With PBEsol, we obtain for a neutral La-on-Cu antisite in La5PdCu2 (space group #69) (32 atoms per supercell, pure elements as reference) a formation energy of 0.5 eV.
With r2SCAN, we obtain for the WCo (11-20) surface (space group #166) (8.0 Å thick layer) a surface energy of 2.7 J/m2.
Calculations on a neutral P vacancy in Ca2MgPAs (space group #36) (30 atoms per supercell, pure elements as reference) with MACE-MPA-0 (machine-learned potential) yield a formation energy of 3.2 eV.
Calculations on a Hg substitutional on Cd (site 3 of 3) in MgCd3Zn4O8 (space group #6) (substituted fraction x = 1/6) with HSE06 yield a calculated widest gap near the Fermi level of 1.759 eV and a calculated gap between filled and empty levels of 1.759 eV.
Calculations on Sc3AlO (space group Pm-3m) with vdW-DF2 yield a density of states within about 0.4 eV of the Fermi level of 0.679 states/eV per atom.
With r²SCAN+D3(BJ), we obtain for HgTeSe2 (space group C2/m) a lattice constant a of 7.831 Å, a lattice constant b of 3.982 Å and a lattice constant c of 7.462 Å.
With PBEsol+DMFT, we obtain for an Al substitutional on Fe in FePd2Au (space group #123) (substituted fraction x = 1/8) a largest lasting moment of a d shell in the paramagnet of 2.868 μB and a largest instantaneous moment of a d shell of 2.995 μB.
Calculations on an isolated sheet of Ti2SbTe2 (space group #166) (3-layer-thick film) with r²SCAN+SOC yield a work function of 4.8 eV.